Calculated properties

crystal; space group; method; ΔH_mix relative to BaSrPb2O6 (Imm2) and BaSrTi2O6 (Imm2) [meV/atom]
monoclinic BaSrTiPbO6; Cm; GGA-PBE; 26.27